Task: estimate the r2SCAN meta-GGA result for an O atom (neighbours Ga at 1.88 Å (which has 4 O), In at 2.19 Å (7 O), In at 2.19 Å (6 O); 3.26 Å from the defect) at an O vacancy holding one H (charge +1; as H on metal; the missing O was bonded to 2 Ga and 1 Zn; nearest metals Ga at 1.7 Å, Zn at 1.8 Å, Ga at 2.1 Å, Zn at 3.6 Å and In at 3.6 Å) in a-InGaZnO4 (cooling rate 3 K/ps) (remark: such values missed their lab check; a learned potential made the glass; includes a lasting rearrangement of the glass).
Answer: electric quadrupole coupling constant C_Q of the O-17 nucleus 1.90 MHz and quadrupolar asymmetry parameter ηQ 0.54